| Compound | Symmetry | Method | Result |
|---|---|---|---|
| intermetallic Mg$_4$CuAg$_2$ | R$\bar{3}$m, rhombohedral | r²SCAN | plasma frequency ω$_p$ 6.10 eV; RMS Fermi velocity 9.72 ×10⁵ m/s; ρ·λ 13.7 ×10⁻¹⁶ Ω m²; minimum unscreened plasma frequency 4.70 eV; maximum Drude plasma frequency 6.70 eV; ρλ product along the best axis 11.7 ×10⁻¹⁶ Ω m² |
| Cu$_6$F$_{11}$O | P1, triclinic | r²SCAN | plasma frequency ω$_p$ 0.32 eV; RMS Fermi velocity 0.92 ×10⁵ m/s; ρ·λ 537 ×10⁻¹⁶ Ω m²; minimum unscreened plasma frequency 0.06 eV; maximum Drude plasma frequency 0.47 eV; ρλ product along the best axis 282 ×10⁻¹⁶ Ω m² |
| intermetallic Mg$_6$AuIn | P$\bar{6}$m2, hexagonal | r²SCAN | plasma frequency ω$_p$ 5.55 eV; RMS Fermi velocity 8.79 ×10⁵ m/s; ρ·λ 14.8 ×10⁻¹⁶ Ω m²; minimum unscreened plasma frequency 5.44 eV; maximum Drude plasma frequency 5.61 eV; ρλ product along the best axis 14.6 ×10⁻¹⁶ Ω m² |
| ruthenium zinc boride (Ru$_5$Zn$_2$B$_4$) | Pbam, orthorhombic | r²SCAN | plasma frequency ω$_p$ 3.01 eV; RMS Fermi velocity 3.14 ×10⁵ m/s; ρ·λ 19.7 ×10⁻¹⁶ Ω m²; minimum unscreened plasma frequency 2.60 eV; maximum Drude plasma frequency 3.53 eV; ρλ product along the best axis 14.2 ×10⁻¹⁶ Ω m² |
| SrZn2Sb2 | Amm2 | r2SCAN+rVV10 | plasma frequency ω$_p$ 0.99 eV; RMS Fermi velocity 3.44 ×10⁵ m/s; ρ·λ 204 ×10⁻¹⁶ Ω m²; minimum unscreened plasma frequency 0.40 eV; maximum Drude plasma frequency 1.27 eV; ρλ product along the best axis 121 ×10⁻¹⁶ Ω m² |
| intermetallic WFe$_2$Ni$_6$ | C2/m, monoclinic | r²SCAN | plasma frequency ω$_p$ 3.04 eV; RMS Fermi velocity 2.11 ×10⁵ m/s; ρ·λ 13.0 ×10⁻¹⁶ Ω m²; minimum unscreened plasma frequency 2.81 eV; maximum Drude plasma frequency 3.21 eV; ρλ product along the best axis 11.6 ×10⁻¹⁶ Ω m² |
| Co5NiIr6 | Immm | r²SCAN | plasma frequency ω$_p$ 4.37 eV; RMS Fermi velocity 3.49 ×10⁵ m/s; ρ·λ 9.87 ×10⁻¹⁶ Ω m²; minimum unscreened plasma frequency 3.89 eV; maximum Drude plasma frequency 4.79 eV; ρλ product along the best axis 8.39 ×10⁻¹⁶ Ω m² |
| intermetallic ZrPd$_2$Zn$_2$ | C2/m, monoclinic | r²SCAN | plasma frequency ω$_p$ 4.36 eV; RMS Fermi velocity 5.16 ×10⁵ m/s; ρ·λ 14.4 ×10⁻¹⁶ Ω m²; minimum unscreened plasma frequency 3.64 eV; maximum Drude plasma frequency 5.02 eV; ρλ product along the best axis 10.8 ×10⁻¹⁶ Ω m² |
| tin vanadium telluride (SnV$_4$Te$_8$) | F$\bar{4}$3m, cubic | r2SCAN+rVV10 | plasma frequency ω$_p$ 1.07 eV; RMS Fermi velocity 1.68 ×10⁵ m/s; ρ·λ 151 ×10⁻¹⁶ Ω m²; spin polarization of the current -68 % |
| manganese cobalt gallium carbide (Mn$_2$CoGaC) | P4/mmm, tetragonal | r²SCAN | plasma frequency ω$_p$ 4.03 eV; RMS Fermi velocity 4.11 ×10⁵ m/s; ρ·λ 13.4 ×10⁻¹⁶ Ω m²; minimum unscreened plasma frequency 3.72 eV; maximum Drude plasma frequency 4.18 eV; ρλ product along the best axis 12.8 ×10⁻¹⁶ Ω m² |
| Au8Ga2Sn | C2/m | r²SCAN | plasma frequency ω$_p$ 5.90 eV; RMS Fermi velocity 9.18 ×10⁵ m/s; ρ·λ 13.5 ×10⁻¹⁶ Ω m²; minimum unscreened plasma frequency 5.59 eV; maximum Drude plasma frequency 6.06 eV; ρλ product along the best axis 12.6 ×10⁻¹⁶ Ω m² |
| Cs2Sc2Sb2S | I4/mmm | r2SCAN+rVV10 | plasma frequency ω$_p$ 1.20 eV; RMS Fermi velocity 2.46 ×10⁵ m/s; ρ·λ 99.6 ×10⁻¹⁶ Ω m²; minimum unscreened plasma frequency 0.57 eV; maximum Drude plasma frequency 1.41 eV; ρλ product along the best axis 77.5 ×10⁻¹⁶ Ω m² |
| silver lead bromide (AgPbBr$_4$) | P2$_1$/c, monoclinic | r2SCAN+rVV10 | plasma frequency ω$_p$ 1.72 eV; RMS Fermi velocity 2.23 ×10⁵ m/s; ρ·λ 40.1 ×10⁻¹⁶ Ω m²; minimum unscreened plasma frequency 1.06 eV; maximum Drude plasma frequency 2.10 eV; ρλ product along the best axis 28.6 ×10⁻¹⁶ Ω m² |
| intermetallic YIrGa$_5$ | P4/mmm, tetragonal | r²SCAN | plasma frequency ω$_p$ 5.03 eV; RMS Fermi velocity 8.17 ×10⁵ m/s; ρ·λ 16.7 ×10⁻¹⁶ Ω m²; minimum unscreened plasma frequency 4.35 eV; maximum Drude plasma frequency 5.34 eV; ρλ product along the best axis 14.7 ×10⁻¹⁶ Ω m² |
| iron nickel silicide (Fe$_3$NiSi) | P2$_1$3, cubic | r²SCAN | plasma frequency ω$_p$ 2.76 eV; RMS Fermi velocity 2.19 ×10⁵ m/s; ρ·λ 17.6 ×10⁻¹⁶ Ω m²; spin polarization of the current 42 % |
| intermetallic Zr$_2$TiAg$_2$ | Cmmm, orthorhombic | r²SCAN | plasma frequency ω$_p$ 3.08 eV; RMS Fermi velocity 3.52 ×10⁵ m/s; ρ·λ 20.4 ×10⁻¹⁶ Ω m²; minimum unscreened plasma frequency 2.98 eV; maximum Drude plasma frequency 3.26 eV; ρλ product along the best axis 19.0 ×10⁻¹⁶ Ω m² |